Computed values

CaNi4As2 in P4_2/mnm, (2 1 1) face, spin-restricted by DFT (r2SCAN) -> work function 4.0 eV
LaMnB in P4/nmm, (0 0 1) face by DFT (r2SCAN) -> work function 3.1 eV
Y3Si in Pnma, (0 2 1) face by DFT (r2SCAN) -> work function 3.1 eV
Y2FeRh3 in P63/mmc, (10-12) surface by DFT (r2SCAN) -> work function 3.2 eV
Nd3Ni2Al5 in P4/mbm, (1 1 0) face, spin-restricted by r²SCAN+rVV10 -> work function 3.0 eV
LaAg2Bi2 in Cmcm, (1 3 1) face by r²SCAN+rVV10 -> work function 3.9 eV
cementite-type triiron boride, (0 2 1) face by DFT (r2SCAN) -> work function 4.4 eV
Y4Ni2Zn3 in Cmmm, (1 7 0) face, spin-restricted by DFT (r2SCAN) -> work function 3.6 eV